Calculated properties

Calculations on CeCmCl₅ (No. 11) with r²SCAN+U yield an electron density-of-states effective mass of 11 m0, an effective density of states in the conduction band at 300 K of 9.5e+20 cm⁻³, an E(next same-spin CB) − E(lowest CB) of 0.04 eV, a hole effective mass of 4.7 m0, a density-of-states mass m_d* for holes of 4.5 m0 and an effective density of states at the valence band edge at 300 K of 2.4e+20 cm⁻³.
Calculations on C₁₄H₁₁BrClNO (No. 2) with r²SCAN+rVV10 yield an electron density-of-states effective mass of 6.4 m0, an effective density of states in the conduction band at 300 K of 4e+20 cm⁻³, an energy of the next conduction band above the lowest one of 0.19 eV, a hole effective mass of 2.5 m0, a density-of-states mass m_d* for holes of 7.3 m0 and an effective density of states at the valence band edge at 300 K of 5e+20 cm⁻³.
Calculations on LaPoF (No. 194) with DFT-r2SCAN yield an electron density-of-states effective mass of 0.33 m0, an effective density of states in the conduction band at 300 K of 4.8e+18 cm⁻³, an energy of the next conduction band above the lowest one of 1.05 eV, a hole effective mass of 0.82 m0, a density-of-states mass m_d* for holes of 1.3 m0 and an effective density of states at the valence band edge at 300 K of 3.7e+19 cm⁻³.
Calculations on KNa₃Cl₄ (No. 65) with r²SCAN+rVV10 yield an electron density-of-states effective mass of 0.42 m0, an effective density of states in the conduction band at 300 K of 6.8e+18 cm⁻³, an energy of the next conduction band above the lowest one of 1.82 eV, a hole effective mass of 3.6 m0, a density-of-states mass m_d* for holes of 4.9 m0 and an effective density of states at the valence band edge at 300 K of 2.7e+20 cm⁻³.
Calculations on Mo₂TeS₃ (No. 156) with r²SCAN+rVV10 yield an electron density-of-states effective mass of 1.9 m0, an effective density of states in the conduction band at 300 K of 6.7e+19 cm⁻³, an energy of the next conduction band above the lowest one of 0.85 eV, a hole effective mass of 1.2 m0, a density-of-states mass m_d* for holes of 1.4 m0 and an effective density of states at the valence band edge at 300 K of 4.1e+19 cm⁻³.
With DFT-r2SCAN, we obtain for PaGeO₄F (No. 12) an electron density-of-states effective mass of 22 m0, an effective density of states in the conduction band at 300 K of 2.6e+21 cm⁻³, an energy of the next conduction band above the lowest one of 0.00 eV, a hole effective mass of 2.6 m0, a density-of-states mass m_d* for holes of 3.8 m0 and an effective density of states at the valence band edge at 300 K of 1.9e+20 cm⁻³.
Calculations on Li₄MnSbO₆ (No. 5) with r²SCAN+U yield an electron density-of-states effective mass of 9.7 m0, an effective density of states in the conduction band at 300 K of 7.6e+20 cm⁻³, an E(next same-spin CB) − E(lowest CB) of 1.49 eV, a hole effective mass of 8.1 m0, a density-of-states mass m_d* for holes of 7.6 m0 and an effective density of states at the valence band edge at 300 K of 5.2e+20 cm⁻³.
Calculations on RbHgIrF₆ (No. 149) with DFT-r2SCAN yield an electron density-of-states effective mass of 1.2 m0, an effective density of states in the conduction band at 300 K of 3.2e+19 cm⁻³, an energy of the next conduction band above the lowest one of 2.19 eV, a hole effective mass of 40 m0, a density-of-states mass m_d* for holes of 36 m0 and an effective density of states at the valence band edge at 300 K of 5.5e+21 cm⁻³.